Calculated properties

[HSE06 with spin–orbit coupling] Cu₂CdSiS₄ in I-42m, holes: S (300 K, doping 1e+18 cm⁻³) = 625 uV/K, S (300 K, doping 1e+19 cm⁻³) = 428 uV/K, S (300 K, doping 1e+20 cm⁻³) = 242 uV/K, S (300 K, doping 1e+21 cm⁻³) = 95 uV/K
[HSE06 with spin–orbit coupling] CdC₇H₂O₆·3H₂O in P1, holes: S (300 K, doping 1e+18 cm⁻³) = 675 uV/K, S (300 K, doping 1e+19 cm⁻³) = 477 uV/K, S (300 K, doping 1e+20 cm⁻³) = 282 uV/K, S (300 K, doping 1e+21 cm⁻³) = 108 uV/K
[HSE06 with spin–orbit coupling] Ti2InC in P63/mmc, holes: S (300 K, doping 1e+18 cm⁻³) = 8 uV/K, S (300 K, doping 1e+19 cm⁻³) = 8 uV/K, S (300 K, doping 1e+20 cm⁻³) = 8 uV/K, S (300 K, doping 1e+21 cm⁻³) = 7 uV/K
[r2SCAN with spin–orbit coupling] shimazakiite-4O (Ca₂B₂O₅), holes (remark: The holes are so heavy that they may hop rather than move in bands, which the calculation assumes): S (300 K, doping 1e+18 cm⁻³) = 728 uV/K, S (300 K, doping 1e+19 cm⁻³) = 530 uV/K, S (300 K, doping 1e+20 cm⁻³) = 331 uV/K, S (300 K, doping 1e+21 cm⁻³) = 132 uV/K